Simulation summary

G0W0@r2SCAN (with r2SCAN's spin-orbit coupling added) run on calcium indate (CaIn2O4) (space group Fd-3m) finished: calculated least direct gap by G0W0 with spin-orbit coupling = 4.10 eV, calculated excess of the least direct gap over the band gap by G0W0 with spin-orbit coupling = 0.00 eV
DFT (r2SCAN) run on ZrBi2 (space group Pnnm), (051) surface finished: work function = 4.23 eV